ordered HgSe0.5Te0.5(100) surface (Pmn2_1, orthorhombic), thickness t = 9.0 Å
functional: HSE06 hybrid DFT
remark: doubtful: it includes the strain energy of another functional's geometry
surface energy: 0.11 J/m²

Sc5RuPd4(110) surface (P4/mmm, tetragonal), thickness t = 4.6 Å
functional: GGA-PBEsol
surface energy: 1.45 J/m²

ordered Cs0.8K0.2H(11-20) surface (R-3m, rhombohedral), thickness t = 4.3 Å
functional: HSE06 hybrid DFT
surface energy: 0.17 J/m²

Ga2GeTe(110) surface (I-42d, tetragonal), thickness t = 16.8 Å
functional: WC
remark: doubtful: it includes the strain energy of another functional's geometry
surface energy: 0.60 J/m²

CsICl6(11-20) surface (R-3m, rhombohedral), thickness t = 5.0 Å
functional: mBEEF
remark: doubtful: it includes the strain energy of another functional's geometry
surface energy: 0.07 J/m²

CdSnAsSb(010) surface (Cc, monoclinic), thickness t = 9.0 Å
functional: GGA-PBEsol
surface energy: 0.47 J/m²

Ir3RhIn4(100) surface (I4/mmm, tetragonal), thickness t = 9.1 Å
functional: HSE06 hybrid DFT
remark: doubtful: it includes the strain energy of another functional's geometry
surface energy: 1.23 J/m²

RuAl2(100) surface (Fddd, orthorhombic), thickness t = 5.9 Å
functional: SCAN
remark: doubtful: it includes the strain energy of another functional's geometry
surface energy: 2.61 J/m²

MgYAl(10-10) surface (P6_3/mmc, hexagonal), thickness t = 4.4 Å
functional: PET-OMAD-S (machine-learned potential)
surface energy: 1.31 J/m²

TaIrSi(001) surface (Pnma, orthorhombic), thickness t = 10.9 Å
functional: HSE12s
remark: doubtful: it includes the strain energy of another functional's geometry
surface energy: 3.38 J/m²

ordered SnAs0.8P0.2(100) surface (I4/mmm, tetragonal), thickness t = 6.0 Å
functional: r2SCAN meta-GGA
remark: doubtful: the cell's symmetry or starting geometry may have kept it from a lower structure
surface energy: 0.63 J/m²

Zr4PtAg(110) surface (P4/mmm, tetragonal), thickness t = 9.4 Å
functional: r2SCAN meta-GGA
surface energy: 1.80 J/m²

Pb2HgS3(100) surface (C2/m, monoclinic), thickness t = 12.0 Å
functional: GGA-PBEsol
surface energy: 0.31 J/m²

Hf8Al(001) surface (I4/mmm, tetragonal), thickness t = 6.4 Å
functional: r2SCAN meta-GGA
surface energy: 1.86 J/m²

CoPd2Ni4 (R3m), (11-20) surface, 6.4 Å film
functional: SevenNet-l3i5 (machine-learned potential)
surface energy: 1.87 J/m²

WRhPt (I4mm), (110) surface, 5.8 Å film
functional: r2SCAN meta-GGA
surface energy: 2.80 J/m²

Mg6AuGa(100) surface (I4/mmm, tetragonal), thickness t = 12.3 Å
functional: OFR2
remark: doubtful: it includes the strain energy of another functional's geometry
surface energy: 0.69 J/m²

ordered Sc0.5Al0.5N(110) surface (P4/nmm, tetragonal), thickness t = 10.8 Å
functional: r2SCAN+rVV10
surface energy: 1.31 J/m²

BiGaO3(001) surface (P2_1/c, monoclinic), thickness t = 11.3 Å
functional: r2SCAN+rVV10
surface energy: 0.64 J/m²

TaMo2CN2(11-20) surface (P-6m2, hexagonal), thickness t = 8.7 Å
functional: HISS
remark: doubtful: it includes the strain energy of another functional's geometry
surface energy: 3.34 J/m²

CsRbTlSb(010) surface (Imm2, orthorhombic), thickness t = 12.4 Å
functional: PET-OMat-S+D3(BJ) (machine-learned potential)
surface energy: 0.23 J/m²

HfZrSbAs (P-6m2), (11-20) surface, 7.7 Å film
functional: r2SCAN meta-GGA
surface energy: 1.45 J/m²

TiTaSi(101) surface (P4/nmm, tetragonal), thickness t = 9.6 Å
functional: PET-MAD-S 1.6 (machine-learned potential)
surface energy: 2.82 J/m²

ScZrS(100) surface (P4/nmm, tetragonal), thickness t = 5.4 Å
functional: r2SCAN meta-GGA
surface energy: 1.37 J/m²

PuTe(110) surface (Fm-3m, cubic), thickness t = 6.5 Å
functional: DFT-LDA
remark: doubtful: it includes the strain energy of another functional's geometry
surface energy: 1.09 J/m²

HfSi2C3(100) surface (Imm2, orthorhombic), thickness t = 9.6 Å
functional: r2SCAN+D3(BJ)
surface energy: 2.28 J/m²

TaNb2Mo5(100) surface (I4/mmm, tetragonal), thickness t = 9.0 Å
functional: r2SCAN+SOC
surface energy: 2.84 J/m²

GaI2(100) surface (C2, monoclinic), thickness t = 16.5 Å
functional: HSE12s
remark: doubtful: it includes the strain energy of another functional's geometry
surface energy: 0.03 J/m²

Y2Ni2Ga(010) surface (Immm, orthorhombic), thickness t = 13.2 Å
functional: GGA-PBEsol
surface energy: 1.51 J/m²

Hf3IrAu2Al3 (P-62m), (10-10) surface, 17.3 Å film
functional: HSE06 hybrid DFT
remark: doubtful: it includes the strain energy of another functional's geometry
surface energy: 2.01 J/m²

Na5BrI4 (I4/mmm), (100) surface, 9.0 Å film
functional: r2SCAN+SOC
remark: doubtful: it includes the strain energy of another functional's geometry
surface energy: 0.23 J/m²

baddeleyite-type TaNO(100) surface, thickness t = 14.7 Å
functional: r2SCAN meta-GGA
surface energy: 1.53 J/m²